Relaxed structures from a DFT study of Si substituting for Ni at the metastable form of the coincidence interface of NiAl(110) with N-terminated wurtzite AlN(000-1)

They can include metastable forms and reference structures, such as a clean host or a free molecule. Learned potentials proposed many of the starting structures, and made any amorphous part.

A periodic cell (Al98N44Ni53Si), relaxed in r2SCAN with the first 38 atoms held:
196
Lattice="0 8.0993 0 -11.4542 0 0 0.1889 -0.3385 24.4539" pbc="T T T"
N -10.871 3.323 20.532
N -3.589 7.029 20.545
N -6.723 7.764 20.53
N -9.821 0.411 20.607
N -1.492 1.144 20.635
N -4.625 1.876 20.607
N -7.736 2.589 20.554
N -2.55 4.084 20.575
N -5.661 4.83 20.601
N -8.753 5.549 20.598
N -0.423 6.28 20.581
Al -6.376 1.395 21.144
Al -10.5 5.042 21.148
Al -2.197 5.852 21.076
Al -5.342 6.616 21.146
Al -3.248 0.661 21.201
Al -9.485 2.189 21.177
Al -1.157 2.929 21.226
Al -7.391 4.315 21.241
Al -8.442 7.317 21.246
Al -0.1 -0.074 21.276
Al -4.289 3.638 21.269
Ni -6.408 7.71 23.436
Ni -9.312 3.598 23.514
Ni -3.569 7.716 23.55
Ni -0.73 3.635 23.642
Al -10.753 1.602 23.724
Al -7.868 1.613 23.695
Al -4.984 1.639 23.67
Al -2.144 1.629 23.71
Ni -6.478 3.649 23.66
Ni -3.63 3.664 23.713
Al -7.865 5.667 23.731
Al -5.024 5.658 23.745
Ni -9.245 7.667 23.692
Ni -0.677 7.699 23.726
Al -10.72 5.675 23.776
Al -2.141 5.668 23.79
Al -10.901 3.966 1.207
Al -8.067 3.966 1.215
Al -5.208 3.98 1.249
Al -2.327 3.981 1.236
Al -8.012 8.024 1.208
Al -5.202 8.038 1.167
Al -2.353 8.033 1.218
Ni -9.47 1.92 1.256
Ni -0.904 1.944 1.285
Ni -6.614 1.968 1.251
Ni -3.775 1.975 1.283
Ni -9.45 5.997 1.308
Ni -6.627 5.987 1.31
Ni -3.792 6.01 1.28
Ni -0.882 6.004 1.287
Al -10.902 8.021 1.252
Ni -9.486 3.964 3.248
Ni -6.596 8.031 3.239
Ni -3.759 8.025 3.234
Al -10.923 1.944 3.263
Al -8.044 1.944 3.262
Al -5.172 1.947 3.268
Al -2.326 1.947 3.274
Ni -6.61 3.963 3.291
Ni -3.746 3.973 3.28
Ni -0.894 3.967 3.252
Al -10.911 5.99 3.293
Al -8.037 5.993 3.308
Al -5.181 6 3.301
Al -2.331 5.997 3.281
Ni -9.471 8.014 3.262
Ni -0.906 8.016 3.268
Ni -9.517 1.941 5.24
Ni -6.57 1.947 5.258
Ni -3.713 1.945 5.292
Ni -0.916 1.944 5.29
Al -10.928 3.975 5.298
Al -8.062 3.972 5.27
Al -5.145 3.968 5.293
Al -2.313 3.972 5.322
Ni -9.485 6.008 5.318
Ni -6.582 5.973 5.337
Ni -3.728 5.985 5.318
Ni -0.914 6.008 5.299
Al -10.926 8.017 5.279
Al -8.027 8.014 5.257
Al -5.146 8.011 5.283
Al -2.33 8.017 5.313
Al -8.051 1.945 7.176
Ni -6.592 3.927 7.246
Ni -9.464 -0.098 7.257
Ni -6.575 -0.054 7.254
Ni -0.883 -0.067 7.326
Al -10.928 1.935 7.281
Al -5.135 1.937 7.29
Ni -9.472 3.995 7.308
Al -10.942 5.979 7.307
Al -7.985 5.988 7.334
Ni -3.726 -0.09 7.393
Al -2.317 1.929 7.396
Ni -0.921 3.946 7.369
Ni -3.751 3.968 7.382
Al -5.169 5.996 7.361
Al -2.3 5.984 7.38
Ni -9.418 1.891 9.141
Al -8.007 0.007 9.232
Ni -6.663 1.984 9.157
Al -5.254 -0.123 9.33
Al -10.871 3.863 9.327
Al -8.089 3.877 9.311
Al -5.29 4.035 9.318
Ni -9.48 5.916 9.257
Al -10.785 7.949 9.323
Al -2.195 -0.103 9.398
Ni -3.869 1.925 9.432
Al -2.364 3.889 9.413
Ni -0.758 1.833 9.457
Ni -0.819 5.881 9.475
Ni -3.689 6.004 9.461
Si -7.639 6.041 10.556
Ni -3.703 -0.046 11.176
Ni -0.864 3.705 11.232
Ni -0.531 -0.116 11.312
Al -5.724 1.829 11.271
Al -10.332 1.884 11.297
Ni -4.025 3.824 11.284
Ni -6.726 4.21 11.262
Al -10.739 5.69 11.349
Al -5.202 6.115 11.349
Ni -9.144 7.472 11.269
Al -2.249 5.914 11.412
Al -2.409 1.921 11.508
N -6.3 1.454 13.043
N -9.606 2.179 13.042
N -3.211 0.771 13.099
N -1.243 2.899 13.129
N -7.402 4.369 13.163
N -10.568 5.181 13.165
N -5.33 6.578 13.187
N -8.496 7.382 13.153
N -0.169 -0.019 13.258
N -4.271 3.663 13.252
N -2.215 5.886 13.288
Al -7.789 2.617 13.577
Al -6.728 7.8 13.625
Al -9.869 0.421 13.726
Al -10.92 3.403 13.683
Al -8.764 5.59 13.666
Al -3.592 7.097 13.737
Al -1.475 1.145 13.829
Al -4.604 1.919 13.774
Al -2.561 4.122 13.775
Al -5.681 4.805 13.761
Al -0.479 6.351 13.819
N -7.768 2.592 15.535
N -9.848 0.414 15.625
N -4.627 1.876 15.648
N -10.887 3.36 15.594
N -8.789 5.556 15.59
N -3.59 7.064 15.642
N -6.715 7.779 15.563
N -1.514 1.157 15.687
N -2.54 4.095 15.673
N -5.668 4.821 15.651
N -0.459 6.303 15.695
Al -0.119 -0.032 16.242
Al -6.393 1.426 16.169
Al -9.497 2.165 16.172
Al -1.165 2.919 16.233
Al -4.295 3.643 16.221
Al -7.424 4.354 16.159
Al -10.519 5.111 16.201
Al -2.215 5.859 16.225
Al -5.35 6.592 16.179
Al -8.458 7.319 16.162
Al -3.258 0.706 16.252
N -0.125 -0.011 18.133
N -3.251 0.729 18.137
N -6.378 1.452 18.076
N -9.495 2.182 18.075
N -1.169 2.924 18.117
N -4.301 3.659 18.114
N -7.418 4.384 18.077
N -10.521 5.127 18.102
N -2.21 5.875 18.125
N -5.345 6.607 18.084
N -8.465 7.337 18.074
Al -6.727 7.791 18.639
Al -9.827 0.429 18.694
Al -1.499 1.172 18.726
Al -4.64 1.909 18.695
Al -7.754 2.634 18.655
Al -10.871 3.365 18.655
Al -2.556 4.105 18.682
Al -5.679 4.846 18.681
Al -8.773 5.581 18.681
Al -0.444 6.32 18.676
Al -3.602 7.062 18.657

A periodic cell (Al98N44Ni53Si), relaxed in r2SCAN with the first 38 atoms held:
196
Lattice="0 8.0993 0 -11.4542 0 0 0.1889 -0.3385 24.4539" pbc="T T T"
N -10.871 3.323 20.532
N -3.589 7.029 20.545
N -6.723 7.764 20.53
N -9.821 0.411 20.607
N -1.492 1.144 20.635
N -4.625 1.876 20.607
N -7.736 2.589 20.554
N -2.55 4.084 20.575
N -5.661 4.83 20.601
N -8.753 5.549 20.598
N -0.423 6.28 20.581
Al -6.376 1.395 21.144
Al -10.5 5.042 21.148
Al -2.197 5.852 21.076
Al -5.342 6.616 21.146
Al -3.248 0.661 21.201
Al -9.485 2.189 21.177
Al -1.157 2.929 21.226
Al -7.391 4.315 21.241
Al -8.442 7.317 21.246
Al -0.1 -0.074 21.276
Al -4.289 3.638 21.269
Ni -6.408 7.71 23.436
Ni -9.312 3.598 23.514
Ni -3.569 7.716 23.55
Ni -0.73 3.635 23.642
Al -10.753 1.602 23.724
Al -7.868 1.613 23.695
Al -4.984 1.639 23.67
Al -2.144 1.629 23.71
Ni -6.478 3.649 23.66
Ni -3.63 3.664 23.713
Al -7.865 5.667 23.731
Al -5.024 5.658 23.745
Ni -9.245 7.667 23.692
Ni -0.677 7.699 23.726
Al -10.72 5.675 23.776
Al -2.141 5.668 23.79
Al -10.93 3.971 1.211
Al -8.095 3.97 1.208
Al -5.235 3.986 1.242
Al -2.355 3.987 1.24
Al -8.041 8.033 1.212
Al -5.234 8.045 1.163
Al -2.38 8.041 1.222
Ni -9.493 1.927 1.262
Ni -6.642 1.975 1.266
Ni -3.809 1.98 1.282
Ni -0.931 1.953 1.282
Ni -9.479 6.003 1.304
Ni -6.655 5.993 1.307
Ni -3.815 6.019 1.279
Ni -0.908 6.012 1.283
Al -10.928 8.03 1.259
Ni -9.522 3.986 3.24
Ni -6.646 8.035 3.244
Ni -3.828 8.046 3.236
Al -10.964 1.96 3.271
Al -8.089 1.96 3.28
Al -5.236 1.961 3.284
Al -2.386 1.961 3.272
Ni -6.659 3.988 3.281
Ni -3.818 3.982 3.278
Ni -0.949 3.984 3.256
Al -10.966 6.008 3.286
Al -8.086 6.011 3.298
Al -5.224 6.016 3.291
Al -2.389 6.012 3.277
Ni -9.509 8.034 3.274
Ni -0.96 8.03 3.276
Al -10.983 -0.062 5.269
Al -8.085 -0.056 5.284
Al -5.241 -0.059 5.324
Al -2.436 -0.063 5.284
Ni -9.562 1.964 5.279
Ni -6.647 1.975 5.295
Ni -3.819 1.967 5.309
Ni -0.998 1.956 5.279
Al -10.995 3.99 5.263
Al -8.116 3.986 5.278
Al -5.235 3.985 5.32
Al -2.412 3.989 5.287
Ni -9.544 6.024 5.284
Ni -6.641 5.997 5.288
Ni -3.828 6.006 5.327
Ni -1.008 6.021 5.309
Ni -1.013 -0.08 7.234
Al -8.124 1.967 7.248
Al -8.108 6.022 7.249
Ni -9.553 -0.065 7.285
Al -11.068 1.954 7.281
Ni -9.596 3.976 7.273
Ni -6.69 3.998 7.316
Ni -1.026 4.025 7.265
Al -11.024 6.005 7.271
Ni -6.686 -0.059 7.355
Ni -3.81 -0.026 7.412
Al -5.281 1.97 7.364
Al -2.399 1.969 7.381
Ni -3.818 3.975 7.381
Al -5.242 6.027 7.362
Al -2.412 6.02 7.403
Ni -9.6 1.928 9.186
Al -11.009 3.975 9.236
Ni -9.552 6.007 9.187
Al -10.959 7.942 9.204
Al -8.213 4.084 9.277
Ni -6.761 6.028 9.303
Al -8.155 -0.056 9.39
Al -5.346 -0.034 9.396
Al -2.268 -0.028 9.366
Ni -6.911 2.044 9.379
Al -5.354 4.019 9.363
Al -2.438 3.957 9.388
Ni -3.956 1.963 9.463
Ni -0.845 5.949 9.543
Ni -3.854 6.049 9.482
Si 0.056 1.874 10.544
Ni -3.717 -0.034 11.181
Ni -0.944 3.731 11.208
Ni -0.656 -0.099 11.26
Al -8.693 2.314 11.259
Ni -4.018 3.873 11.299
Ni -6.95 4.134 11.253
Al -10.561 5.811 11.317
Al -5.388 6.147 11.347
Ni -8.164 6.616 11.261
Al -5.702 1.948 11.365
Al -2.339 5.94 11.4
Al -2.491 1.948 11.519
N -9.332 2.171 13.031
N -3.14 0.781 13.107
N -6.204 1.46 13.141
N -1.162 2.92 13.145
N -10.496 5.167 13.105
N -8.364 7.306 13.089
N -0.064 -0.044 13.18
N -7.313 4.374 13.208
N -5.269 6.583 13.192
N -4.197 3.661 13.275
N -2.163 5.897 13.277
Al -9.743 0.392 13.603
Al -10.801 3.365 13.595
Al -8.697 5.562 13.684
Al -3.532 7.104 13.735
Al -6.647 7.792 13.659
Al -1.37 1.138 13.781
Al -4.51 1.921 13.825
Al -7.61 2.639 13.75
Al -2.483 4.132 13.782
Al -5.591 4.817 13.774
Al -0.411 6.337 13.78
N -9.769 0.407 15.549
N -10.804 3.342 15.538
N -1.437 1.144 15.65
N -7.678 2.602 15.631
N -8.733 5.55 15.599
N -3.533 7.067 15.641
N -6.656 7.78 15.59
N -4.552 1.877 15.686
N -2.477 4.097 15.677
N -5.605 4.826 15.666
N -0.394 6.293 15.663
Al -0.041 -0.041 16.204
Al -6.312 1.416 16.213
Al -9.439 2.149 16.161
Al -1.093 2.909 16.198
Al -4.229 3.65 16.237
Al -7.359 4.375 16.2
Al -10.467 5.092 16.183
Al -2.153 5.861 16.217
Al -5.288 6.595 16.193
Al -8.408 7.318 16.157
Al -3.177 0.703 16.253
N -0.083 -0.017 18.108
N -3.205 0.726 18.137
N -6.336 1.447 18.103
N -9.466 2.175 18.067
N -1.129 2.918 18.094
N -4.264 3.661 18.125
N -7.383 4.393 18.1
N -10.492 5.118 18.09
N -2.173 5.875 18.119
N -5.308 6.608 18.093
N -8.438 7.338 18.07
Al -6.698 7.787 18.645
Al -9.799 0.427 18.695
Al -1.458 1.169 18.72
Al -4.599 1.908 18.701
Al -7.725 2.633 18.655
Al -10.842 3.359 18.653
Al -2.516 4.102 18.677
Al -5.643 4.848 18.692
Al -8.75 5.583 18.684
Al -0.411 6.319 18.67
Al -3.566 7.062 18.658

A periodic cell (Al98N44Ni53Si), relaxed in r2SCAN with the first 38 atoms held:
196
Lattice="0 8.0993 0 -11.4542 0 0 0.1889 -0.3385 24.4539" pbc="T T T"
N -10.871 3.323 20.532
N -3.589 7.029 20.545
N -6.723 7.764 20.53
N -9.821 0.411 20.607
N -1.492 1.144 20.635
N -4.625 1.876 20.607
N -7.736 2.589 20.554
N -2.55 4.084 20.575
N -5.661 4.83 20.601
N -8.753 5.549 20.598
N -0.423 6.28 20.581
Al -6.376 1.395 21.144
Al -10.5 5.042 21.148
Al -2.197 5.852 21.076
Al -5.342 6.616 21.146
Al -3.248 0.661 21.201
Al -9.485 2.189 21.177
Al -1.157 2.929 21.226
Al -7.391 4.315 21.241
Al -8.442 7.317 21.246
Al -0.1 -0.074 21.276
Al -4.289 3.638 21.269
Ni -6.408 7.71 23.436
Ni -9.312 3.598 23.514
Ni -3.569 7.716 23.55
Ni -0.73 3.635 23.642
Al -10.753 1.602 23.724
Al -7.868 1.613 23.695
Al -4.984 1.639 23.67
Al -2.144 1.629 23.71
Ni -6.478 3.649 23.66
Ni -3.63 3.664 23.713
Al -7.865 5.667 23.731
Al -5.024 5.658 23.745
Ni -9.245 7.667 23.692
Ni -0.677 7.699 23.726
Al -10.72 5.675 23.776
Al -2.141 5.668 23.79
Al -10.908 3.964 1.207
Al -8.071 3.964 1.209
Al -5.204 3.977 1.247
Al -2.329 3.978 1.237
Al -8.02 8.021 1.217
Al -5.205 8.035 1.172
Al -2.352 8.03 1.226
Ni -9.474 1.921 1.261
Ni -0.909 1.941 1.285
Ni -6.614 1.967 1.256
Ni -3.775 1.97 1.284
Ni -9.457 5.994 1.312
Ni -6.632 5.985 1.315
Ni -3.787 6.011 1.282
Ni -0.885 6.002 1.285
Al -10.902 8.017 1.261
Ni -9.493 3.95 3.236
Al -10.932 1.93 3.263
Al -8.042 1.927 3.258
Al -5.18 1.932 3.27
Al -2.326 1.933 3.279
Ni -6.611 3.959 3.27
Ni -3.743 3.957 3.289
Ni -0.904 3.957 3.256
Al -10.922 5.982 3.298
Al -8.054 5.983 3.31
Al -5.168 5.988 3.287
Al -2.331 5.988 3.288
Ni -9.482 8.012 3.306
Ni -6.603 8.005 3.253
Ni -3.761 8.021 3.253
Ni -0.905 8.006 3.284
Ni -9.51 1.926 5.22
Ni -6.591 1.908 5.245
Ni -3.723 1.918 5.289
Ni -0.912 1.907 5.298
Al -10.952 3.948 5.282
Al -8.052 3.938 5.253
Al -5.156 3.937 5.295
Al -2.311 3.947 5.334
Ni -6.554 5.943 5.272
Ni -9.522 5.962 5.332
Ni -3.734 5.959 5.329
Ni -0.925 5.988 5.312
Al -10.908 7.989 5.332
Al -8.042 7.984 5.3
Al -5.173 7.991 5.317
Al -2.332 7.995 5.324
Al -8.046 1.907 7.186
Ni -9.515 3.89 7.234
Al -7.993 5.928 7.188
Al -10.944 1.895 7.276
Al -5.146 1.923 7.277
Ni -6.593 3.939 7.271
Al -10.94 5.961 7.341
Ni -3.728 -0.09 7.381
Al -2.321 1.932 7.397
Ni -3.751 3.951 7.366
Ni -0.902 3.952 7.41
Al -5.173 5.997 7.361
Al -2.329 5.975 7.41
Ni -6.632 7.994 7.36
Ni -0.891 7.992 7.354
Ni -9.412 7.914 7.453
Ni -9.456 1.948 9.125
Ni -6.613 2.021 9.141
Al -10.845 3.942 9.33
Al -8.052 3.855 9.26
Al -5.29 4.063 9.348
Ni -6.776 6.056 9.312
Al -10.865 -0.067 9.36
Al -2.256 -0.07 9.394
Al -5.214 -0.032 9.354
Al -2.398 3.958 9.422
Si -9.177 6.073 9.44
Ni -0.821 1.908 9.463
Ni -3.874 1.992 9.454
Ni -0.867 5.942 9.506
Ni -3.795 6.057 9.517
Al -7.943 0.181 9.56
Ni -3.675 0.022 11.23
Ni -0.826 3.823 11.216
Ni -0.649 -0.09 11.295
Al -10.389 1.979 11.262
Al -5.77 1.992 11.292
Ni -4.031 3.887 11.304
Ni -6.897 4.399 11.252
Al -5.373 6.244 11.349
Ni -8.201 6.747 11.304
Al -10.729 5.828 11.384
Al -2.307 5.957 11.423
Al -2.384 2.013 11.511
N -6.303 1.486 13.047
N -9.607 2.164 12.996
N -3.206 0.783 13.12
N -1.247 2.912 13.1
N -7.41 4.378 13.144
N -8.444 7.335 13.147
N -0.146 -0.026 13.214
N -10.575 5.203 13.171
N -5.328 6.601 13.205
N -4.272 3.675 13.258
N -2.22 5.898 13.298
Al -7.792 2.625 13.57
Al -6.711 7.821 13.642
Al -9.836 0.393 13.671
Al -10.92 3.408 13.665
Al -5.681 4.817 13.748
Al -8.766 5.576 13.693
Al -3.592 7.108 13.748
Al -1.458 1.144 13.806
Al -4.6 1.931 13.778
Al -2.563 4.134 13.778
Al -0.488 6.36 13.826
N -7.768 2.6 15.526
N -9.834 0.408 15.587
N -10.883 3.36 15.575
N -5.671 4.826 15.644
N -8.787 5.552 15.604
N -6.708 7.792 15.576
N -1.501 1.157 15.668
N -4.622 1.883 15.651
N -2.534 4.098 15.673
N -0.456 6.309 15.697
N -3.588 7.068 15.65
Al -0.105 -0.027 16.233
Al -3.249 0.712 16.247
Al -6.388 1.437 16.173
Al -9.494 2.16 16.157
Al -1.16 2.918 16.225
Al -4.293 3.65 16.218
Al -7.421 4.356 16.166
Al -10.52 5.11 16.201
Al -2.212 5.863 16.229
Al -5.348 6.596 16.182
Al -8.452 7.321 16.159
N -0.119 -0.009 18.125
N -3.246 0.733 18.133
N -6.376 1.457 18.077
N -9.494 2.181 18.064
N -1.165 2.924 18.11
N -4.298 3.664 18.112
N -7.415 4.385 18.08
N -10.522 5.125 18.101
N -2.207 5.877 18.127
N -5.344 6.608 18.086
N -8.465 7.339 18.072
Al -6.725 7.794 18.639
Al -9.824 0.43 18.695
Al -1.495 1.173 18.726
Al -4.636 1.913 18.694
Al -7.754 2.635 18.656
Al -10.869 3.364 18.655
Al -2.553 4.106 18.681
Al -5.676 4.848 18.684
Al -8.772 5.582 18.681
Al -0.441 6.322 18.675
Al -3.6 7.065 18.656

A slab (Al98N44Ni53Si, net moment 2.8 μB), relaxed in r2SCAN with the first 38 atoms held:
196
Lattice="0 8.0993 0 -11.4542 0 0 0 0 35.63" pbc="T T F"
N -9.821 0.411 13.834
N -4.625 1.876 13.835
N -7.736 2.589 13.781
N -10.871 3.323 13.76
N -2.55 4.084 13.802
N -5.661 4.83 13.828
N -8.753 5.549 13.825
N -0.423 6.28 13.809
N -3.589 7.029 13.772
N -6.723 7.764 13.758
N -1.492 1.144 13.863
Al -2.197 5.852 14.303
Al -3.248 0.661 14.429
Al -6.376 1.395 14.372
Al -9.485 2.189 14.405
Al -10.5 5.042 14.375
Al -5.342 6.616 14.374
Al -1.157 2.929 14.454
Al -4.289 3.638 14.496
Al -7.391 4.315 14.469
Al -8.442 7.317 14.474
Al -0.1 8.026 14.504
Ni -9.312 3.598 16.742
Ni -6.408 7.71 16.663
Ni -3.569 7.716 16.778
Al -7.868 1.613 16.922
Al -4.984 1.639 16.898
Al -2.144 1.629 16.937
Ni -6.478 3.649 16.888
Ni -0.73 3.635 16.87
Ni -3.63 3.664 16.94
Ni -9.245 7.667 16.92
Al -10.753 1.602 16.951
Al -10.72 5.675 17.004
Al -7.865 5.667 16.959
Al -5.024 5.658 16.972
Al -2.141 5.668 17.018
Ni -0.677 7.699 16.954
Si -7.041 6.099 5.783
N -8.241 7.177 6.333
N -7.377 4.556 6.37
N -5.521 6.564 6.378
N -3.283 0.688 6.521
N -6.352 1.567 6.528
N -9.451 2.202 6.502
N -4.236 3.668 6.506
N -10.59 5.106 6.533
N -0.096 8.055 6.532
N -1.163 2.88 6.626
N -2.238 5.875 6.617
Al -9.823 0.469 6.837
Al -7.74 2.673 6.848
Al -1.531 1.068 6.91
Al -4.597 1.933 6.87
Al -10.823 3.352 6.913
Al -0.426 6.303 6.938
Al -3.658 7.075 6.877
Al -2.567 4.073 6.98
Al -5.533 4.702 7.077
Al -8.977 5.53 7.079
Al -6.668 8.041 7.101
N -9.775 0.363 8.806
N -3.625 6.998 8.841
N -1.489 1.128 8.875
N -4.602 1.881 8.906
N -7.731 2.68 8.852
N -10.879 3.322 8.9
N -2.509 4.088 8.918
N -5.67 4.829 8.929
N -8.783 5.563 8.928
N -0.477 6.299 8.907
N -6.705 7.788 8.941
Al -9.47 2.153 9.332
Al -3.247 0.687 9.362
Al -6.35 1.495 9.397
Al -1.155 2.876 9.428
Al -4.259 3.621 9.422
Al -10.566 5.09 9.405
Al -2.208 5.851 9.426
Al -0.095 8.059 9.374
Al -7.413 4.382 9.472
Al -5.336 6.583 9.462
Al -8.454 7.32 9.462
N -3.239 0.709 11.33
N -6.367 1.462 11.334
N -9.483 2.168 11.299
N -1.172 2.91 11.35
N -4.288 3.663 11.35
N -10.528 5.125 11.344
N -0.11 8.085 11.331
N -7.408 4.4 11.371
N -2.205 5.873 11.358
N -5.335 6.603 11.357
N -8.464 7.339 11.357
Al -10.869 3.35 11.839
Al -9.833 0.434 11.902
Al -1.496 1.156 11.902
Al -4.616 1.9 11.875
Al -7.753 2.629 11.862
Al -2.543 4.099 11.881
Al -5.659 4.839 11.909
Al -8.785 5.58 11.904
Al -0.44 6.325 11.866
Al -3.584 7.063 11.864
Al -6.716 7.802 11.853
Ni -6.434 1.634 18.95
Al -10.716 3.633 18.892
Al -7.886 3.632 18.889
Al -5.026 3.645 18.929
Al -2.144 3.646 18.926
Al -10.715 7.691 18.94
Al -7.833 7.692 18.89
Al -5.023 7.704 18.855
Al -2.168 7.701 18.913
Ni -9.284 1.591 18.952
Ni -3.597 1.638 18.979
Ni -0.718 1.614 18.978
Ni -9.267 5.665 18.991
Ni -6.449 5.653 18.997
Ni -3.609 5.677 18.972
Ni -0.697 5.671 18.974
Ni -9.291 3.64 20.93
Ni -0.7 3.644 20.936
Ni -6.438 7.695 20.93
Ni -3.597 7.698 20.935
Al -10.721 1.618 20.966
Al -7.866 1.616 20.969
Al -5.019 1.618 20.973
Al -2.149 1.619 20.974
Ni -6.451 3.643 20.96
Ni -3.587 3.647 20.966
Al -10.72 5.667 20.978
Al -7.867 5.669 20.995
Al -5.017 5.673 20.984
Al -2.149 5.673 20.971
Ni -9.279 7.692 20.964
Ni -0.711 7.695 20.961
Ni -9.293 1.614 22.991
Ni -6.447 1.631 22.989
Ni -3.591 1.62 22.987
Ni -0.697 1.612 22.98
Al -10.716 3.644 22.983
Al -7.885 3.643 22.992
Al -5.024 3.644 22.99
Al -2.129 3.644 22.968
Ni -9.294 5.678 23.012
Ni -6.446 5.657 23.008
Ni -3.59 5.665 22.988
Ni -0.698 5.677 22.982
Al -10.715 7.694 22.987
Al -7.856 7.696 23.007
Al -5.029 7.694 22.994
Al -2.155 7.693 22.982
Al -10.711 1.62 25.007
Al -7.866 1.618 25.018
Al -5.038 1.615 25.021
Al -2.145 1.612 24.962
Ni -6.477 3.645 25.03
Ni -3.573 3.642 24.974
Ni -0.683 3.641 25.008
Al -10.716 5.666 25.013
Al -7.866 5.668 25.029
Al -5.034 5.672 25.026
Al -2.144 5.674 24.964
Ni -3.616 7.695 25.025
Ni -0.671 7.694 25.009
Ni -9.284 3.644 25.072
Ni -9.285 7.69 25.06
Ni -6.459 7.692 25.095
Ni -0.724 1.617 26.946
Ni -0.726 5.67 26.95
Ni -9.296 1.61 27
Ni -3.559 1.592 26.969
Al -4.968 3.642 26.953
Al -2.15 3.642 26.973
Ni -9.299 5.675 27.006
Ni -3.557 5.695 26.97
Al -2.128 7.694 26.965
Ni -6.485 1.639 27.051
Al -10.689 3.643 27.111
Ni -6.482 5.646 27.057
Al -10.675 7.693 27.12
Al -5.083 7.692 27.132
Al -7.901 3.642 27.204
Al -7.881 7.692 27.17
Ni -6.144 3.645 28.867
Ni -3.521 3.643 28.913
Ni -0.817 3.643 28.903
Ni -3.487 7.693 28.895
Ni -0.801 7.694 28.914
Al -10.85 1.622 28.971
Al -4.934 1.603 29.035
Al -10.849 5.662 28.974
Al -4.932 5.686 29.038
Al -2.155 1.621 29.149
Al -2.155 5.666 29.151
